Calculated properties

When a 2D form of In2Te3 (parallel bilayer, Te-on-In stacking) is calculated with LDA (VWN), the density of states within about 0.2 eV of the Fermi level is 0.553 states/eV per atom. When a sheet of VS2 (two layers, parallel, S over a deeper S) is calculated with PBEsol, the density of states within about 0.2 eV of the Fermi level is 0.686 states/eV per atom. We ran PBE+D3(BJ) on a sheet of B2S2Te and found that its density of states within about 0.2 eV of the Fermi level is 0.328 states/eV per atom. We ran PBE on a 2D form of TaS2 and found that its density of states within about 0.2 eV of the Fermi level is 0.743 states/eV per atom. We ran LDA on a 2D form of SnSeTe (bilayer, one layer rotated by 180°, Te directly above Sn) and found that its density of states within about 0.2 eV of the Fermi level is 0.368 states/eV per atom. We ran LDA on a 2D form of NbS2 (double layer, interlayer rotation 180°, S–S eclipsed across the interface) and found that its density of states within about 0.2 eV of the Fermi level is 0.836 states/eV per atom. When a 2D form of HfSTe is calculated with LDA, the density of states within about 0.2 eV of the Fermi level is 0.246 states/eV per atom. When a 2D form of NbSe2 (bilayer, one layer rotated by 180°, Se directly above Nb) is calculated with rev-vdW-DF2, the density of states within about 0.2 eV of the Fermi level is 0.926 states/eV per atom and the binding energy of the two layers is 0.378 J/m². When a 2D form of PtClBr is calculated with r²SCAN+rVV10, the density of states within about 0.2 eV of the Fermi level is 2.096 states/eV per atom. When a 2D form of PtTe is calculated with rev-vdW-DF2, the density of states within about 0.2 eV of the Fermi level is 0.628 states/eV per atom. When a sheet of TaSe2 (two layers, parallel, Se over a hollow) is calculated with LDA (VWN), the density of states within about 0.2 eV of the Fermi level is 0.803 states/eV per atom. We ran LDA on a 2D form of CrPI and found that its density of states within about 0.2 eV of the Fermi level is 0.745 states/eV per atom, its spin polarisation near the Fermi level is 63.03 % and its largest spin moment on one atom is 1.908 μB. We ran r²SCAN+rVV10 on a 2D form of SnSTe (parallel bilayer, Te-on-S stacking) and found that its density of states within about 0.2 eV of the Fermi level is 0.302 states/eV per atom and its binding energy of the two layers is 0.172 J/m². When a 2D form of HfSeTe (parallel bilayer, Te-on-Hf stacking) is calculated with LDA, the density of states within about 0.2 eV of the Fermi level is 0.214 states/eV per atom. We ran LDA on a 2D form of FeBr2 and found that its density of states within about 0.2 eV of the Fermi level is 1.022 states/eV per atom, its spin polarisation near the Fermi level is -100 % and its largest spin moment on one atom is 3.443 μB. When a 2D form of InBiPBr (bilayer, one layer rotated by 180°, Bi directly above P) is calculated with PBE+D3(BJ) (remark: doubtful), the density of states within about 0.2 eV of the Fermi level is 0.204 states/eV per atom.